Simulation summary

Formula  Space group  Theory  Remark  Formation energy from the elements [eV atom⁻¹]
BiInSb2Te6  R3m, #160  MACE-MPA-0 (machine-learned potential)  doubtful: it includes the strain energy of another functional's geometry  -0.22